DFT results

At the r2SCAN ΔSCF on r2SCAN+rVV10 geometries level, a C atom (bonded to 3 H and C; one of 4 alike) of intact adsorbed Hf(OEt)4 on (101) face of alpha-cristobalite SiO₂ carrying 4.9 hydroxyls per square nanometre as single silanols (coverage 0.61 per nm²) (remark: not checked against measurements; at best metastable, as a reacted form is lower) shows a core-level C 1s binding-energy shift (relative to C bonded to 3 H and C in gaseous Hf(OEt)4) of -0.26 eV and an initial-state part of the C 1s shift (relative to C bonded to 3 H and C in gaseous Hf(OEt)4) of 0.29 eV.